DFT results

When rhombohedral ZrTeHBr (R3m, No. 160) is calculated with MACE-MPA-0+D3(BJ) (machine-learned potential) (remark: without LO-TO splitting), the highest zone-center phonon frequency is 963 cm-1. We ran PET-OMat-S (machine-learned potential) on trigonal Zn2NaRbSb2 (P-3m1, No. 164) (remark: without LO-TO splitting) and found that its highest zone-center phonon frequency is 192 cm-1. We ran PET-OMat-S (machine-learned potential) on monoclinic GeSn2Te2Se (C2, No. 5) (remark: without LO-TO splitting) and found that its highest zone-center phonon frequency is 152 cm-1. We ran hybrid DFT (HSE06) on tetragonal CoMnLaP2 (I-4m2, No. 119) (remark: without LO-TO splitting) and found that its highest zone-center phonon frequency is 433 cm-1.